Within r2SCAN+rVV10, TlCl3 (Pnnm) is found to have a V/N of 26.3 Å3/atom. Ti2Ag2O (P-3m1) was studied in r2SCAN meta-GGA, where its V/N equals 14.3 Å3/atom. Cs2LiLuCl6 (Fm-3m) was studied in r2SCAN+rVV10, where its V/N equals 27.4 Å3/atom. Within r2SCAN+rVV10, TaNb4Te3S (Cm) is found to have a V/N of 20.4 Å3/atom.